ditungsten boride (W2B) (space group I4/mcm), Bi replacing W (Bi_W), sublattice concentration 1/16 | HSE06 | substitution energy 5.52 eV
zinc oxide (ZnO) (space group F-43m), Ge replacing Zn (Ge_Zn), sublattice concentration 1/16 | SCAN+rVV10 (remark: doubtful: it includes the strain energy of another functional's geometry) | substitution energy 1.95 eV
ordered ZrBr2.5Cl0.5 (space group Amm2), Nb replacing Zr (Nb_Zr), sublattice concentration 1/8 | vdW-DF2 (remark: doubtful: it includes the strain energy of another functional's geometry) | substitution energy 2.38 eV
Y5Sn3 (space group P63/mcm), Sb substituting for Sn, 1 in 12 | HSE06 | substitution energy -0.65 eV
Ag4Pt (space group R-3m), Au replacing Ag (Au_Ag) (next to 12 Ag), sublattice concentration 1/28 | PET-MAD-S 1.6 (machine-learned potential) | substitution energy -0.20 eV
CoPt3 (space group Pm-3m), Zn substituting for Co, 1 in 8 | HSE06 (remark: doubtful: it includes the strain energy of another functional's geometry) | substitution energy -0.11 eV
CaY3 (space group P63/mmc), Hf replacing Ca (Hf_Ca), sublattice concentration 1/6 | PBEsol | substitution energy -0.11 eV
Au2CuIn2Sn (space group P-4m2), Al replacing In (Al_In) (4-fold site), sublattice concentration 1/8 | BEEF-vdW (remark: doubtful: it includes the strain energy of another functional's geometry) | substitution energy -0.37 eV
L12 Pt3Sn, Cu replacing Sn (Cu_Sn), sublattice concentration 1/8 | vdW-DF2 | substitution energy 0.63 eV
Al11NbTi4 (space group P4mm), Zr replacing Nb (Zr_Nb), sublattice concentration 1/4 | SevenNet-0 (machine-learned potential) | substitution energy 0.08 eV
CaFe4O12Sr3 (space group P4/mmm), Cu replacing Fe (Cu_Fe), sublattice concentration 1/8 | PBEsol (remark: doubtful) | substitution energy 2.92 eV
AlCo2Si2 (space group P-3m1), Sc replacing Al (Sc_Al), sublattice concentration 1/9 | HSE06 (remark: doubtful: it includes the strain energy of another functional's geometry) | substitution energy 0.57 eV
Cs5KBi2 (space group P-6m2), Rb substituting for K, 1 in 4 | HSE06 | substitution energy 0.04 eV
niobium monosulfide (NbS) (space group P3m1), Mo replacing Nb (Mo_Nb), sublattice concentration 1/18 | rev-vdW-DF2 (remark: doubtful: it includes the strain energy of another functional's geometry) | substitution energy 1.32 eV
GaRh2Sc4 (space group R-3m), Al replacing Ga (Al_Ga), sublattice concentration 1/4 | r2SCAN+SOC | substitution energy 0.36 eV
GaGe7Zr4 (space group C2), Pb replacing Ga (Pb_Ga), sublattice concentration 1/4 | r²SCAN | substitution energy 1.12 eV
Au3Cu (space group Pm-3m), Rh substituting for Au, 1 in 24 | r2SCAN-L (remark: doubtful: it includes the strain energy of another functional's geometry) | substitution energy 0.12 eV
Pt5S2Se3Te5 (space group P3m1), Sb replacing Te (Sb_Te) (site 4 of 5), sublattice concentration 1/15 | HSE06+D3(BJ) | substitution energy -0.12 eV
tetragonal silver gallium sulfide, Ta replacing Ga (Ta_Ga), sublattice concentration 1/10 | PET-MAD-S 1.6 (machine-learned potential) | substitution energy 0.93 eV
Pb4S5Sn (space group C2/m), As replacing S (As_S) (next to 5 Pb and 1 Sn), sublattice concentration 1/15 | r2SCAN+rVV10 (remark: doubtful: it includes the strain energy of another functional's geometry) | substitution energy 1.29 eV
CoLi2S4Sn (space group Pc), Bi replacing Co (Bi_Co), sublattice concentration 1/4 | r²SCAN | substitution energy 1.71 eV
CsCu3S2 (space group P-3m1), Se replacing S (Se_S), sublattice concentration 1/12 | AM05 (remark: doubtful: it includes the strain energy of another functional's geometry) | substitution energy 0.26 eV
IrRuSi2Sr (space group I-4m2), Mo replacing Ru (Mo_Ru), sublattice concentration 1/5 | PET-OMAD-S (machine-learned potential) | substitution energy 1.50 eV
BaO4Ru (space group P21/c), S replacing O (S_O) (site 4 of 4), sublattice concentration 1/16 | SevenNet-l3i5+D3(BJ) (machine-learned potential) | substitution energy 1.41 eV